Y8BTe4S3 (R-3m), neutral Te vacancy (site 1 of 2), 32-atom cell, from the pure elements by DFT (LDA) (remark: doubtful: it includes the strain energy of another functional's geometry) → defect formation energy 4.01 eV
AlSiP₃(001) surface (Pnma), 6.1 Å thick layer by WC → ionization potential 5.07 eV
Ga₃NP₂ (Imm2), neutral Ga vacancy (next to 1 N), 30-atom host supercell by DFT (LDA) (remark: doubtful: the moment doesn't fit the electron count, so bands are partly filled on this k-mesh) → calculated gap between filled and empty levels 0.000 eV
MoW₃S₅Te₃ (Pm) by HSE12s → calculated gap between filled and empty levels 0.117 eV
HfTe₂ (P6₃mc), Sc-for-Hf substitution, 1 of 8 replaced by mBEEF (remark: doubtful: it includes the strain energy of another functional's geometry) → substitution energy -0.65 eV
Al₃Ga₅P₈ (Pm), Si-for-P substitution (site 1 of 8), 1 of 16 replaced by hybrid DFT (HSE06) → calculated gap between filled and empty levels 0.000 eV
Al₄Pu(100) surface (Imma), 8.8 Å thick layer by DFT (LDA) (remark: not the ground state; doubtful: it includes the strain energy of another functional's geometry) → surface energy 1.43 J/m²
SnPbS₂ (R3m), Ge-for-Sn substitution, 1 of 7 replaced by hybrid DFT (HSE06) → calculated widest gap near the Fermi level 0.812 eV, calculated gap between filled and empty levels 0.812 eV [lab value: undoped SnPbS2 (Pnma): optical gap 1.05 eV]
FeZr₃(100) surface (Cmcm), 4.9 Å thick layer by DFT (r2SCAN) → surface energy 1.66 J/m²
AuCsTe, (001) film, slab thickness of about 14 Å by HSE12s → electron affinity 2.18 eV
Cu₉Ag₂Ca (C2/m), neutral Cu vacancy (site 2 of 3), supercell size: 36 atoms, reference: pure elements by hybrid DFT (HSE06) (remark: doubtful: it includes the strain energy of another functional's geometry) → defect formation energy 0.48 eV
Al₃Pt₂Y (P6/mmm), Cd-for-Al substitution, 1 of 18 replaced by r²SCAN+SOC → density of states within about 0.4 eV of the Fermi level 0.373 states/eV per atom